PBEsol+U gives NbTaDy2O8 (P2, No. 3) a largest local magnetic moment (spin contribution) of 4.937 Bohr magnetons. PBEsol+U predicts that the (001) surface of NiWO4 (P2/c) (9.8 Å film) (remark: not the ground state) has a largest local magnetic moment (spin contribution) of 1.728 Bohr magnetons.